Within rev-vdW-DF2, a Bi substitutional on Pt (Bi<sub>Pt</sub>) in diplatinum silicide (No. 139) (1 in 32) (remark: doubtful: it includes the strain energy of another functional's geometry) is found to have a substitution energy E<sub>sub</sub> of 3.98 eV.